DFT results

LDA run on InGaSe3 in R32, Zn substituting for Ga, 1 in 6 (remark: doubtful: it includes the strain energy of another functional's geometry) finished: substitution energy E_sub = 0.70 eV
PET-OMat-S (machine-learned potential) run on (11-20) trigonal NiAuSn2 surface in P-3m1, 10.4 Å film finished: surface energy γ = 0.80 J/m^2